{"formula": "Tl3PaSe4", "sg": "#65", "xc": "HSE", "calculated smallest direct gap [eV]": 1.33, "calculated band gap with SOC [eV]": 0.68, "calculated smallest same-k valence-to-conduction gap with SOC [eV]": 1.03}
{"formula": "LaPt4In", "sg": "#65", "xc": "r²SCAN", "reflectivity (450 nm) [%]": 54, "reflectivity (550 nm) [%]": 61, "reflectivity (633 nm) [%]": 61, "reflectivity (650 nm) [%]": 60}
{"formula": "SrAg2S2", "sg": "#164", "xc": "r²SCAN shifted to the HSE06 gap", "n(E ⊥ c) at 589 nm": 2.65, "index of refraction along c at a wavelength of 589 nm": 2.77}
{"formula": "LaAs5", "sg": "#11", "xc": "r²SCAN", "number of electrons in occupied 5d states per La atom": 1.9, "DOS-weighted average of E − E_VBM over occupied La 5d states [eV]": -3.16, "number of electrons in occupied 4f states per La atom": 0.2, "DOS-weighted average of E − E_VBM over occupied La 4f states [eV]": -1.76, "number of electrons in occupied 4s states per As atom": 1.7, "DOS-weighted average of E − E_VBM over occupied As 4s states [eV]": -11.10}
{"formula": "Ba2MgIn3Sn4", "sg": "#115", "xc": "r²SCAN", "free-carrier plasma frequency [eV]": 4.49, "RMS Fermi velocity [×10⁵ m/s]": 9.45, "figure of merit ρ_0λ [×10⁻¹⁶ Ω m²]": 25.2, "minimum unscreened plasma frequency [eV]": 0.97, "Drude plasma energy (maximum over directions) [eV]": 5.45, "best-axis ρλ [×10⁻¹⁶ Ω m²]": 17.4}
{"formula": "Y3PtO", "sg": "Cmcm", "xc": "r²SCAN", "Fermi-level DOS projected onto Y 4d orbitals (per eV per Y atom)": 0.89, "Fermi-level DOS projected onto Pt 5d orbitals (per eV per Pt atom)": 0.17, "Fermi-level DOS projected onto O 2p orbitals (per eV per O atom)": 0.029}
{"formula": "Sr2AgGaN", "sg": "#11", "xc": "r²SCAN", "shortest Ga–N bond length [Å]": 1.88, "shortest Sr–N bond length [Å]": 2.56, "shortest Ag–Ga bond length [Å]": 2.61}
{"formula": "TiFePd2", "sg": "#123", "xc": "r²SCAN", "atomic volume [A^3/atom]": 14.3}
{"formula": "CaZn(SO4)2", "sg": "#147", "xc": "r²SCAN", "absolute value of eQV_zz/h at the zinc nucleus [MHz]": 4.01, "highest-frequency Zn NQR line [MHz]": 1.20, "sulfur electric field gradient (V_zz) [×10²¹ V/m²]": -1.51, "(V_xx − V_yy)/V_zz at the S site": 0.00, "absolute value of eQV_zz/h at the sulfur nucleus [MHz]": 2.53, "highest-frequency S NQR line [MHz]": 1.27}
{"formula": "CdGa2Se2S2", "sg": "C2", "xc": "r²SCAN+rVV10", "heat of formation [eV per atom]": -0.78}
{"formula": "FeNiRhPd", "sg": "#47", "xc": "r²SCAN", "atomic volume [A^3/atom]": 13.1}
{"formula": "SrCaVF6", "sg": "#163", "xc": "r²SCAN+U", "valence band edge splitting ΔE_v between spin channels [eV]": 5.16, "opposite-spin conduction band edge above the CBM [eV]": 0.22}
{"formula": "Mg3In8", "sg": "#12", "xc": "r²SCAN", "closest In–In contact distance [Å]": 3.19, "shortest Mg–In bond length [Å]": 3.21}
{"formula": "lammerite (Cu3(AsO4)2)", "sg": "#14", "xc": "r²SCAN", "energy separation to the next valence band of the same spin [eV]": 0.16}
{"formula": "La2CeSi2", "sg": "P4/mbm", "xc": "r²SCAN", "average Bader volume of La [Å^3]": 25.7, "average Bader volume of Ce [Å^3]": 28.8, "average Bader volume of Si [Å^3]": 28.9}
{"formula": "HfNbRu2", "sg": "P4/mmm", "xc": "r²SCAN", "ε″ (interband, 3 eV)": 26, "ε″ (interband, 5 eV)": 15}